At the DFT-r2SCAN level, Sc$_2$O$_5$Se in P2$_1$/c, No. 14 shows a mean phonon frequency (Sc) of 285 cm-1, a mean phonon frequency (Se) of 261 cm-1 and a mean phonon frequency (O) of 432 cm-1.
At the r²SCAN+U level, VMg$_{30}$CaO$_{32}$ in P4/mmm, No. 123 shows a mean phonon frequency (Ca) of 321 cm-1, a mean phonon frequency (Mg) of 345 cm-1, a mean phonon frequency (V) of 292 cm-1 and a mean phonon frequency (O) of 443 cm-1.
According to DFT-r2SCAN, Li2EuGeS4 in I-42m has a mean phonon frequency (Li) of 313 cm-1, a mean phonon frequency (Eu) of 77 cm-1, a mean phonon frequency (Ge) of 216 cm-1 and a mean phonon frequency (S) of 231 cm-1.
At the r²SCAN+U level, NiSr$_2$TeO$_6$ in P2$_1$/c, No. 14 shows a mean phonon frequency (Sr) of 136 cm-1, a mean phonon frequency (Ni) of 211 cm-1, a mean phonon frequency (Te) of 268 cm-1 and a mean phonon frequency (O) of 413 cm-1.
According to DFT-r2SCAN, Al$_4$ZrC$_4$ in P$\bar{3}$m1, No. 164 has a mean phonon frequency of 450 cm-1, a Debye temperature of the mean phonon frequency of 863 K, a widest phonon gap of 22 cm-1, a zero point energy of 83.6 meV/atom and an isochoric specific heat at 298 K of 0.616 J/(g K).
According to r²SCAN+U, inverse trirutile WV$_2$O$_6$ has a mean phonon frequency (V) of 287 cm-1, a mean phonon frequency (W) of 171 cm-1 and a mean phonon frequency (O) of 447 cm-1.
According to DFT-r2SCAN, CrGe in P2$_1$3, No. 198 has a mean phonon frequency (Cr) of 195 cm-1 and a mean phonon frequency (Ge) of 155 cm-1.
At the DFT-r2SCAN level, MoSnCa$_2$O$_6$ in P2$_1$/c, No. 14 shows a mean phonon frequency (Ca) of 212 cm-1, a mean phonon frequency (Sn) of 214 cm-1, a mean phonon frequency (Mo) of 246 cm-1 and a mean phonon frequency (O) of 409 cm-1.
At the DFT-r2SCAN level, Co2Si-type Sr$_2$Ge shows a mean phonon frequency (Sr) of 97 cm-1 and a mean phonon frequency (Ge) of 113 cm-1.
According to DFT-r2SCAN, Al$_4$Co$_3$Fe in P4/mmm, No. 123 has a mean phonon frequency (Fe) of 210 cm-1, a mean phonon frequency (Co) of 231 cm-1 and a mean phonon frequency (Al) of 326 cm-1.
According to DFT-r2SCAN, AuCrSnSe3 in Cmcm has a mean phonon frequency of 134 cm-1, a Debye temperature of the mean phonon frequency of 256 K, a widest phonon gap of 12 cm-1, a zero point energy of 24.8 meV/atom and an isochoric specific heat at 298 K of 0.237 J/(g K).
According to DFT-r2SCAN, TiZrAs in I4/mmm, No. 139 has a mean phonon frequency (Zr) of 170 cm-1, a mean phonon frequency (Ti) of 240 cm-1 and a mean phonon frequency (As) of 196 cm-1.
At the DFT-r2SCAN level, SnMn$_2$S$_4$ in Cmmm, No. 65 shows a mean phonon frequency (Mn) of 129 cm-1, a mean phonon frequency (Sn) of 141 cm-1 and a mean phonon frequency (S) of 233 cm-1.
According to DFT-r2SCAN, Al$_{20}$V$_2$Er in Fd$\bar{3}$m, No. 227 has a mean phonon frequency (Er) of 85 cm-1, a mean phonon frequency (V) of 265 cm-1 and a mean phonon frequency (Al) of 247 cm-1.
At the DFT-r2SCAN level, Ti2Nb2C3 in C2/m shows a mean phonon frequency (Ti) of 293 cm-1, a mean phonon frequency (Nb) of 214 cm-1 and a mean phonon frequency (C) of 592 cm-1.
At the r²SCAN+U level, orthorhombic LaTiO3 in Pnma shows a mean phonon frequency (La) of 124 cm-1, a mean phonon frequency (Ti) of 303 cm-1 and a mean phonon frequency (O) of 373 cm-1.
At the DFT-r2SCAN level, Ag$_3$AsO$_4$ in C2/c, No. 15 shows a mean phonon frequency (Ag) of 94 cm-1, a mean phonon frequency (As) of 307 cm-1 and a mean phonon frequency (O) of 423 cm-1.
According to DFT-r2SCAN, monoclinic MoHoO₄F in #14 has a mean phonon frequency (Ho) of 134 cm-1, a mean phonon frequency (Mo) of 299 cm-1, a mean phonon frequency (O) of 450 cm-1 and a mean phonon frequency (F) of 290 cm-1.
At the DFT-r2SCAN level, Ag$_3$LaS$_3$ in R$\bar{3}$, No. 148 shows a mean phonon frequency (Ag) of 67 cm-1, a mean phonon frequency (La) of 108 cm-1 and a mean phonon frequency (S) of 214 cm-1.
At the DFT-r2SCAN level, Sr$_2$GeO$_4$ in Pna2$_1$, No. 33 shows a mean phonon frequency (Sr) of 136 cm-1, a mean phonon frequency (Ge) of 301 cm-1 and a mean phonon frequency (O) of 405 cm-1.
At the r²SCAN+rVV10 level, ordered GeSe$_{0.5}$S$_{0.5}$ in R3m, No. 160 shows a mean phonon frequency (Ge) of 136 cm-1, a mean phonon frequency (Se) of 142 cm-1 and a mean phonon frequency (S) of 215 cm-1.
At the r²SCAN+rVV10 level, Bi$_2$Sb$_2$S$_3$ in R$\bar{3}$m, No. 166 shows a mean phonon frequency of 131 cm-1, a Debye temperature of the mean phonon frequency of 251 K, a widest phonon gap of 0 cm-1, a zero point energy of 24.4 meV/atom and an isochoric specific heat at 298 K of 0.221 J/(g K).
At the DFT-r2SCAN level, cotunnite HfO2 in Pnma shows a mean phonon frequency (Hf) of 163 cm-1 and a mean phonon frequency (O) of 483 cm-1.
According to r²SCAN+rVV10, Al$_2$Si$_2$O$_9$H$_4$ in Cc, No. 9 has a mean phonon frequency (Al) of 423 cm-1, a mean phonon frequency (H) of 1653 cm-1, a mean phonon frequency (Si) of 607 cm-1 and a mean phonon frequency (O) of 522 cm-1.